DFT results

Compound; Space group; System; Method; Lowest optical phonon at the zone centre (negative if imaginary) [cm⁻¹]
Na2TaSBr5; I4mm; -; PET-OMat-S+D3(BJ) (machine-learned potential); -61.36
AlZn3; R-3m; biaxially strained by -3% in the (0001) plane; r2SCAN; 101.4